Formula & Symmetry & System & Theory & Remark & Result \\
\hline
the reaction CH3C(O)NCH* + O* → CH3C(O)NC* + OH* on Co(0001) & - & - & harmonic transition-state theory on rev-vdW-DF2 & this method missed its lab check on barriers; a lower path, on which other bonds change too, may exist & log10 of the forward reaction rate per site in s⁻¹ at unit coverages and 200 °C -0.3; log10 of the forward reaction rate per site in s⁻¹ at unit coverages and 300 °C 2.1; log10 of the forward reaction rate per site in s⁻¹ at unit coverages and 400 °C 3.8; log10 of the reverse rate constant in s⁻¹ at 300 °C, per site at unit coverages 1.4 \\
dried amorphous SiO2, with strained, exposed Si and 1.4 free OH per nm² & - & C atom (in C4H12NSi; bonded to 3 H and C; one of 2 alike) of reacted SiH2(NEt2)2 (split into C4H12NSi (on O) and C4H10N (on Si)), coverage 0.69 per nm² & r2SCAN ΔSCF on r2SCAN+rVV10 geometries & its lab check passed, but had no case like this; one small patch, and a learned potential made the glass; the surface is metastable, as it has a lower form; other products may be lower & C 1s XPS peak position on a binding-energy scale zeroed at the adsorbate-free surface's vacuum level and calibrated with one measured line 290.49 eV \\
yttrium- and gallium-doped Pca2_1 Hf₀.₅Zr₀.₅O₂ with the two dopants on 6.25% and 6.25% of the cation sites respectively and 3.12% of the O sites vacant for charge compensation & - & stress-free, one quasi-random Hf14Zr14Y2Ga2O62 cell & HSE06 & not checked against measurements; the cell is held, and may deform if free & orientationally averaged ε∞ 4.41 \\
polar orthorhombic (Pca21) HfO2 with Y on 6.25% of the cation sites, compensating vacancies on 1.56% of the O sites and uncompensated vacancies on 3.12% of the O sites & - & stress-free, one quasi-random Hf30Y2O61 cell & PBEsol & not checked against measurements; an electronic state is unsure & a lattice parameter 5.234 Å; lattice parameter b 5.035 Å; cell length c 5.054 Å \\
4H polytype of SiC (P6₃mc) in which antimony occupies 1.56% of the silicon sites (7.6×10²⁰ dopants per cm³) & - & periodic array of neutral dopants, site beside 4 C (hexagonal), at the undoped r2SCAN lattice, site symmetry 3m, no spin-orbit coupling & LAK on r2SCAN geometries & the same calculation in HSE06 missed its lab check; another form is close in energy, and other methods may prefer it & Drude effective mass of the dopant-free host with as many conduction electrons, modelled with rigid bands 0.433 m_e; unscreened Drude plasma frequency of the pure host with equivalent rigid-band electron doping 1.55 eV \\
a-GaZnO (Ga:Zn = 1:2) & - & Ga atom (bonded to 4 O; 3.61 Å from the defect) at interstitial H (charge -1; as a hydroxyl; nearest metals Zn at 2.5 Å, Zn at 2.7 Å, Zn at 2.8 Å, Ga at 2.9 Å and Ga at 3.0 Å) & HSE06 on r2SCAN geometries & such values missed their lab check; a learned potential made the glass; it may ionize in a larger cell; metals trap two of the electrons, and in HSE06 such forms are almost never as stable as charge +1 & ⁷¹Ga QCC (C_Q) 32.2 MHz \\
a-In–Ga–Zn–O with cation ratio In:Ga:Zn = 4:2:3 & - & O atom (bonded to 2 In, 1 Ga and 1 Zn; 2.54 Å from the defect) at an O vacancy holding one H (charge -1; as H on metal; the missing O was bonded to 1 In, 1 Ga and 2 Zn; nearest metals Zn at 1.6 Å, In at 2.0 Å, In at 2.2 Å, Zn at 2.3 Å and Ga at 3.0 Å) & r2SCAN & not checked against measurements; a learned potential made the glass; it may ionize in a larger cell; metals trap two of the electrons, and in HSE06 such forms are almost never as stable as charge +1; without the cell's charged background, about 0.2 eV higher per unit of positive charge; with the core hole its sign may differ & initial-state oxygen 1s core-electron binding energy minus its mean value in the film without defects 0.23 eV; O 1s binding energy shift in the initial-state approximation, relative to the same atom without the defect 0.32 eV \\
O_i at the asymmetric Σ27 GB of fcc Rh, (1 4̄ 1)/(1̄1 4̄ 5), θ = 35.4° & - & site ranked 132 of 146 from the most stable by a learned potential, 1.09 solute atoms per nm² & r2SCAN & not checked against measurements & ΔE_seg (reference: solute at its most stable site in bulk Rh, negative = favourable) -0.10 eV \\
rhombohedral LiNbO₃ & R3c, rhombohedral & point defect Ge_Li, with the pure elements as reservoirs & HSE06 & not checked against measurements & defect formation energy with EF halfway between the VBM and CBM 0.13 eV; stable charge state q at midgap EF 3 e; E_f(q = +3, EF = E_VBM) -7.72 eV; E_f(q = +1, EF = E_VBM) 0.52 eV \\
Cu(111) (clean) vs. a-HfO₂ (6.7 OH nm⁻²) & - & initial uptake of tetrakis(tert-butoxo)hafnium after the inhibitor 3-hexyne (100 Pa; a layer with a one-molecule gap in each cell wherever it stays), precursor at 10 Pa & transition-state theory on optB88-vdW//r2SCAN+rVV10 (no better than guessing on published processes) & r2SCAN+rVV10 missed its lab check on sticking probabilities; first steps on ideal surfaces, not a film's selectivity; one patch of a glass that a learned potential made; the limits are for a further step that takes 1 s or no time; this approach missed its lab check on selectivity; uptake on Cu(111) is rough & lower limit of log_10[R_uptake(Cu(111))/R_uptake(HfO₂)] at 250 °C -4.0; lower limit of log_10[R_uptake(Cu(111))/R_uptake(HfO₂)] at 350 °C -6.5; upper limit of log10(R_Cu(111)/R_HfO₂) for uptake at 250 °C -1.0; upper limit of log10(R_Cu(111)/R_HfO₂) for uptake at 350 °C -2.1 \\
gaseous C2F3I & - & name: trifluoroiodoethylene & binary-encounter-Bethe (BEB) theory on Hartree-Fock orbitals with an ωB97M-V threshold & not checked against measurements & electron-impact TICS at 70 eV 9.94 Å²; electron-impact TICS at 100 eV 10.0 Å²; electron-impact TICS at 200 eV 8.44 Å²; electron-impact TICS at 500 eV 5.24 Å²; electron-impact TICS at 1000 eV 3.26 Å² \\
SiN:H (amorphous, H content 20 at.%, model Si₄₄N₆₂H₂₆) & - & one NO molecule, at one cell's bottleneck, centred 1.8 Å from the nearest atom of the undisturbed glass, closest contact O to H 2.03 Å & PBE0-D3(BJ) on r2SCAN+rVV10 geometries & not checked against measurements; the glass is a bond-switching model; bonds of the glass change; the search can miss sites where the gas takes an electron or reacts; for the intact gas, which may also react with the glass; the gas reacts beyond the saddle & bottleneck energy of the easiest permeation path through the glass, relative to the permeant in vacuum 1.98 eV; energy barrier for diffusion along the easiest path through the glass (highest point minus lowest-energy site) 1.69 eV \\